First-principles data

Task: estimate the r2SCAN+rVV10 result for CuGaF6 (space group #12).
Answer: F 2p orbital occupancy per atom 5.6 and DOS-weighted average of E − E_VBM over occupied F 2p states -1.84 eV

Task: estimate the r2SCAN+rVV10 result for Rb2NaNpS4 (space group #10).
Answer: Rb 4p orbital occupancy per atom 6.0, DOS-weighted average of E − E_VBM over occupied Rb 4p states -10.72 eV, Np 6d orbital occupancy per atom 2.5, Np 5f orbital occupancy per atom 3.9, DOS-weighted average of E − E_VBM over occupied Np 5f states -1.12 eV and S 3p orbital occupancy per atom 4.7

Task: estimate the r2SCAN+rVV10 result for Na2GaPaS5 (space group #36).
Answer: S 3p orbital occupancy per atom 4.6 and DOS-weighted average of E − E_VBM over occupied S 3p states -2.09 eV

Q: What does r2SCAN+rVV10 give for Ba5Cd2Sb4O2 (space group #12)?
A: The Sb 5p orbital occupancy per atom is 4.5, the DOS-weighted average of E − E_VBM over occupied Sb 5p states is -2.02 eV, the O 2p orbital occupancy per atom is 5.3 and the DOS-weighted average of E − E_VBM over occupied O 2p states is -2.51 eV.